DFT results

Q: What does MACE-MPA-0 (machine-learned potential) give for tetragonal lutetium platinum germanide (LuPt3Ge) (#99)?
A: The C44 is 6.45 GPa, the ν (Hill average) is 0.364, the longitudinal wave velocity of the polycrystalline aggregate is 2.637 km/s, the polycrystalline transverse sound velocity is 1.218 km/s and the Debye temperature from elastic constants is 153.2 K.

Task: estimate the MACE-MPA-0 (machine-learned potential) result for tetragonal HfCuGeSi (#129).
Answer: C44 92.22 GPa, ν (Hill average) 0.244, longitudinal wave velocity of the polycrystalline aggregate 5.018 km/s, polycrystalline transverse sound velocity 2.918 km/s and Debye temperature from elastic constants 384.2 K

Task: estimate the SevenNet-0 (machine-learned potential) result for Sc4SeS2 (R-3m).
Answer: C44 31.13 GPa, ν (Hill average) 0.322, longitudinal wave velocity of the polycrystalline aggregate 4.903 km/s, polycrystalline transverse sound velocity 2.510 km/s and Debye temperature from elastic constants 304.9 K

Q: What does PET-MAD-S 1.6 (machine-learned potential) give for trigonal ordered Rb0.5Cs0.5AgTe (#164)?
A: The C44 is 11.69 GPa, the ν (Hill average) is 0.271, the longitudinal wave velocity of the polycrystalline aggregate is 2.935 km/s, the polycrystalline transverse sound velocity is 1.646 km/s and the Debye temperature from elastic constants is 164.9 K.

Task: estimate the PET-OMat-S (machine-learned potential) result for InAl4NSb4 (I-4) (at 1 GPa).
Answer: C44 35.83 GPa, ν (Hill average) 0.305, longitudinal wave velocity of the polycrystalline aggregate 4.628 km/s, polycrystalline transverse sound velocity 2.453 km/s and Debye temperature from elastic constants 279.4 K

Q: What does hybrid DFT (HSE06) give for L12 ZrIr3 (#221) (pressure: 2 GPa)?
A: The C44 is 241.0 GPa, the ν (Hill average) is 0.240, the longitudinal wave velocity of the polycrystalline aggregate is 5.592 km/s, the polycrystalline transverse sound velocity is 3.271 km/s and the Debye temperature from elastic constants is 436.3 K.

Q: What does PET-OMat-S (machine-learned potential) give for hexagonal hafnium zirconium palladium antimonide (Hf3Zr3PdSb2) (#189)?
A: The C44 is 65.76 GPa, the ν (Hill average) is 0.317, the longitudinal wave velocity of the polycrystalline aggregate is 4.317 km/s, the polycrystalline transverse sound velocity is 2.233 km/s and the Debye temperature from elastic constants is 267.0 K.

Task: estimate the PET-OMat-S (machine-learned potential) result for tetragonal ordered Rb0.5K0.5BaP (#115).
Answer: C44 4.85 GPa, ν (Hill average) 0.346, longitudinal wave velocity of the polycrystalline aggregate 3.234 km/s, polycrystalline transverse sound velocity 1.570 km/s and Debye temperature from elastic constants 155.0 K